YLiTe₂ [P3m1] by PBEsol => bulk elastic modulus 31 GPa
GaZnRh₄Sc₂ [P4/mmm] by MACE-MPA-0 (machine-learned potential) => bulk elastic modulus 164 GPa
Cu₂PtHf [P4/mmm] by PBEsol => bulk elastic modulus 174 GPa
V2C [P-31m] by PET-OMat-S (machine-learned potential) => bulk elastic modulus 238 GPa
Ba2ScZrO6 [Fm-3m] by PBEsol => bulk elastic modulus 141 GPa
HfGeSe₄ [I4₁/a] by PBEsol => bulk elastic modulus 80 GPa
BaSr3Mg2Sb2As2 [Cm] by PBEsol => bulk elastic modulus 38 GPa
ZnRh₂Ru [I4̄m2] by PBEsol => bulk elastic modulus 254 GPa
Ti₂TaZrGe₂ [P4mm] by HSE06 => bulk elastic modulus 159 GPa
Au₅Ta [Cmmm] by PBEsol => bulk elastic modulus 185 GPa
TiAgLiMgSe₄ [I4̄] by HISS => bulk elastic modulus 41 GPa
LaIrGe [P4/nmm] by HSE06 => bulk elastic modulus 68 GPa
MoB3 [C2/m] by PET-OMat-S (machine-learned potential) => bulk elastic modulus 272 GPa
Ga₂Gd₆CO [Fm3̄m] by PBEsol => bulk elastic modulus 83 GPa
ScGd₃O [Pm3̄m] by HISS (remark: not the ground state) => bulk elastic modulus 71 GPa
Al₂Cu₂SeSTe₂ [C2] by PBEsol => bulk elastic modulus 67 GPa